Ru9Rh (P-6m2, #187), (0001)-plane biaxial strain: -2%
functional: GFN1-xTB (tight binding)
energy relative to the unstrained cell: 17.95 meV/atom
mean in-plane stress, positive in tension: -10.67 GPa

AgLiCl2 (R-3m, #166), +1% [0001] uniaxial strain
functional: MACE-MPA-0+D3(BJ) (machine-learned potential)
energy relative to the unstrained cell: 0.233 meV/atom
uniaxial stress, positive in tension: 0.401 GPa

ordered Hg0.5Zn0.5Se (P3m1, #156), -1% [0001] uniaxial strain
functional: Stillinger-Weber (force field)
energy relative to the unstrained cell: 0.507 meV/atom
uniaxial stress, positive in tension: -0.639 GPa

ordered Hf0.25Ti0.75O2 (C222, #21), (001)-plane biaxial strain: -1%
functional: PET-OMat-S (machine-learned potential)
energy relative to the unstrained cell: 1.578 meV/atom
mean in-plane stress, positive in tension: -2.038 GPa

Pb4SnSe5 (I4/mmm), +2.4% biaxial strain in the (001) plane
functional: GGA-PBE
energy relative to the unstrained cell: 12.40 meV/atom
mean in-plane stress, positive in tension: 2.584 GPa

W3Ta5 (P2/m, #10), under +1.5% shear between [001] and [010]
functional: PET-MAD-S 1.6 (machine-learned potential)
energy relative to the unstrained cell: 0.543 meV/atom
shear stress: 0.700 GPa

GaSbSeTe2 (Imm2, #44), +0.5% [001] uniaxial strain
functional: GGA-PBEsol
energy relative to the unstrained cell: 0.084 meV/atom
uniaxial stress, positive in tension: 0.299 GPa

HfO2 (P42/nmc), -3% biaxial strain in the (001) plane
functional: GGA-PBEsol
remark: doubtful
energy relative to the unstrained cell: 40.21 meV/atom

ReO3-type AlF3, ε_biax = +2% in the (001) plane, all other strains zero
functional: GGA-PBEsol
energy relative to the unstrained cell: 9.626 meV/atom
mean in-plane stress, positive in tension: 6.263 GPa

Ti2NbVO8 (Pmmm), -1% biaxial strain in the (100) plane
functional: SevenNet-0 (machine-learned potential)
energy relative to the unstrained cell: 1.921 meV/atom
mean in-plane stress, positive in tension: -2.758 GPa

ordered NbSTe0.5Se0.5 (R3m, #160), (0001)-plane biaxial strain: +1.5%
functional: PBE+D3(BJ)
remark: doubtful
energy relative to the unstrained cell: 5.432 meV/atom

ordered Sc0.5In0.5N (R-3m, #166), -3% [0001] uniaxial strain
functional: GGA-PBEsol
energy relative to the unstrained cell: 10.60 meV/atom
uniaxial stress, positive in tension: -9.428 GPa

RuNiGeSi (Pmn21), -3% uniaxial strain along [100], other dimensions held
functional: MACE-MPA-0 (machine-learned potential)
energy relative to the unstrained cell: 7.900 meV/atom
uniaxial stress, positive in tension: -6.434 GPa

LiH (Fm-3m), +1.8% shear strain between [110] and [001]
functional: GGA-PBE
energy relative to the unstrained cell: 0.399 meV/atom
shear stress: 0.882 GPa

SiC (P3m1, #156), ε_biax = +2.4% in the (10-10) plane, all other strains zero
functional: GFN1-xTB (tight binding)
energy relative to the unstrained cell: 19.70 meV/atom
mean in-plane stress, positive in tension: 11.08 GPa

trigonal Te (P3221), +1.6% uniaxial strain along [1-100]
functional: GGA-PBEsol
energy relative to the unstrained cell: 0.724 meV/atom
uniaxial stress, positive in tension: 0.452 GPa

W2MoO9 (Cmmm, #65), under +1.12% shear between [010] and [100]
functional: GGA-PBE
energy relative to the unstrained cell: 0.834 meV/atom
shear stress: 1.550 GPa

La2Mn3AuSi4 (P-4m2), +1.5% biaxial strain in the (001) plane
functional: PET-OMat-S (machine-learned potential)
energy relative to the unstrained cell: 4.024 meV/atom
mean in-plane stress, positive in tension: 2.013 GPa

WMoAl10 (P312), +1.5% uniaxial strain along [1-100], other dimensions held
functional: PET-OMat-S (machine-learned potential)
energy relative to the unstrained cell: 2.605 meV/atom
uniaxial stress, positive in tension: 3.630 GPa

In2GaYN4 (Pm), +2% uniaxial strain along [001], other dimensions held
functional: SevenNet-l3i5 (machine-learned potential)
energy relative to the unstrained cell: 3.946 meV/atom
uniaxial stress, positive in tension: 4.062 GPa

Ti3W9Al4 (C2, #5), (001)-plane biaxial strain: +1.6%
functional: EAM (force field)
energy relative to the unstrained cell: 12.18 meV/atom
mean in-plane stress, positive in tension: 7.005 GPa

defect chalcopyrite CdGa2Te4 (I-4), +2% biaxial strain in the (100) plane
functional: PET-OMAD-S+D3(BJ) (machine-learned potential)
energy relative to the unstrained cell: 3.829 meV/atom
mean in-plane stress, positive in tension: 0.997 GPa

ZrO2 (P4_2/nmc, #137), (001)-plane biaxial strain: +3.6%
functional: rigid-ion Morse (force field)
remark: doubtful
energy relative to the unstrained cell: 61.48 meV/atom
mean in-plane stress, positive in tension: 23.23 GPa

ordered Mo0.75W0.25S2 (Pmm2, #25), (010)-plane biaxial strain: +1.6%
functional: CHGNet 0.3.0+D3(BJ) (machine-learned potential)
energy relative to the unstrained cell: 6.717 meV/atom
mean in-plane stress, positive in tension: 3.587 GPa